Calculated properties

Y2(CN2)3 (R-3c) by r2SCAN, over all directions → CBM effective mass 1.67 mₑ
SiSe (Pnma) by HSE06 with spin-orbit coupling → SOC-included electronic gap at the HSE06 level 0.00 eV, E_inv (HSE06, negative for inverted bands) -0.89 eV, HSE06 topological band gap 0.00 eV
Ga6La4O15 (No. 46) by Slack's formula on r2SCAN's elastic constants → κL (Slack, 300 K) 1.52 W/m·K
Al3PtLa (No. 107) by r²SCAN → formation energy -0.92 eV per atom